Calculated properties

HSE gives V4WC4 (space group #87) an average DOS within approximately ±0.2 eV of the Fermi level of 0.353 states/eV per atom.
r²SCAN predicts that Sr2ScWS3O3 (space group #8) has a ΔE_f of -2.37 eV per atom.